V$_{5}$O$_{6}$(110) slab in No. 12
functional: r2SCAN
surface energy: 1.9 J/m2

Ni$_{5}$Pt$_{2}$(111) slab in No. 12
functional: r2SCAN
surface energy: 2.1 J/m2

Sr$_{2}$MgMn$_{2}$As$_{2}$O$_{2}$(106) slab in No. 139
functional: r2SCAN
surface energy: 1.3 J/m2

Fe$_{2}$Pd$_{3}$CuAl$_{6}$(106) slab in No. 123
functional: r2SCAN
surface energy: 1.6 J/m2

Na$_{2}$Li$_{2}$AgCl$_{5}$(103) slab in No. 71
functional: r2SCAN
surface energy: 0.2 J/m2

FePt2Cu in P4/mmm, (102) surface
functional: r2SCAN
surface energy: 1.8 J/m2

ordered LaBeGe$_{0.5}$Si$_{0.5}$(20$\bar{2}$3) slab in No. 187
functional: r2SCAN
surface energy: 1.3 J/m2

VBO4 in C2221, (110) surface
functional: r2SCAN
surface energy: 0.3 J/m2

B8O3S6 in C2, (11-2) surface
functional: r2SCAN+rVV10
surface energy: 0.6 J/m2

NbO$_{2}$(100) slab in No. 88
functional: r2SCAN
surface energy: 1.2 J/m2

RuCuZn$_{2}$(210) slab in No. 225
functional: r2SCAN
surface energy: 1.9 J/m2

Mn$_{7}$W$_{2}$N$_{9}$(110) slab in No. 5
functional: r2SCAN
surface energy: 1.8 J/m2

V$_{3}$CoNi$_{2}$Si$_{3}$(101) slab in No. 14
functional: r2SCAN
surface energy: 2.5 J/m2

Sr$_{2}$HfS$_{3}$(10$\bar{1}$0) slab in No. 194
functional: r2SCAN+rVV10
surface energy: 0.8 J/m2

Ti$_{6}$C(2$\bar{1}$$\bar{1}$3) slab in No. 148
functional: r2SCAN
surface energy: 2.1 J/m2

TaNb$_{2}$(001) slab in No. 139
functional: r2SCAN
surface energy: 2.4 J/m2

V$_{9}$GaSn$_{2}$(10$\bar{1}$2) slab in No. 165
functional: r2SCAN
surface energy: 2.1 J/m2

AgGe$_{4}$As$_{3}$(100) slab in No. 215
functional: r2SCAN
surface energy: 0.5 J/m2

Mn$_{3}$Fe$_{4}$Pd(001) slab in No. 99
functional: r2SCAN
surface energy: 1.6 J/m2

ZnInSbTe(10$\bar{1}$4) slab in No. 160
functional: r2SCAN+rVV10
surface energy: 0.6 J/m2

CoPd5Sb3 in Amm2, (102) surface, no spin
functional: r2SCAN
surface energy: 0.8 J/m2

Hf$_{2}$ZrTaFe$_{8}$(11$\bar{2}$2) slab in No. 156
functional: r2SCAN
surface energy: 2.6 J/m2

Ba$_{4}$P$_{2}$S(321) slab in No. 122
functional: r2SCAN+rVV10
surface energy: 0.7 J/m2

CaNbO$_{3}$(10$\bar{1}$4) slab in No. 161
functional: r2SCAN
surface energy: 1.2 J/m2

La$_{2}$RuN$_{3}$(110) slab in No. 71
functional: r2SCAN
surface energy: 1.1 J/m2

Ba(O$_{2}$)F(001) slab in No. 67
functional: r2SCAN
surface energy: 0.2 J/m2

beta-B2O3 in Cmc21, (010) surface
functional: r2SCAN+rVV10
surface energy: 0.8 J/m2
lab value: B2O3 (phase not stated): mean surface energy = 0.096 J/m² (solid)

NaCrP2S6 in P21/c, (10-1) surface
functional: r2SCAN
surface energy: 0.1 J/m2

ZnWN2 in R3m, (01-18) surface
functional: r2SCAN
remark: may be polar
surface energy: 2.0 J/m2

Pb$_{3}$Fe$_{4}$O$_{9}$(4$\bar{3}$$\bar{1}$1) slab in No. 148
functional: r2SCAN+U
remark: perhaps lowered by a distortion
surface energy: 0.7 J/m2

ThNi2 in P6/mmm, (11-22) surface, no spin
functional: r2SCAN
surface energy: 1.4 J/m2

NbV5In2 in P-4m2, (201) surface
functional: r2SCAN
surface energy: 1.9 J/m2